Calculated properties

[LDA (VWN)] AlCuMgS₄Zn (I4̄, #82) (remark: doubtful: it includes the strain energy of another functional's geometry): mixing energy relative to CuZn₂AlS₄ and CuMg₂AlS₄ in the I4̄2m structure = 1.490 meV/atom